Calculated properties

According to PET-OMAD-S (machine-learned potential), MgPt4Zn3 (I4/mmm) has a Voigt–Reuss–Hill shear modulus of 67.91 GPa, a Young's modulus (Voigt–Reuss–Hill average) of 179.8 GPa, an elastic tensor component C11 of 248.0 GPa, an elastic tensor component C12 of 131.3 GPa, an elastic tensor component C13 of 140.5 GPa and an elastic tensor component C33 of 212.8 GPa.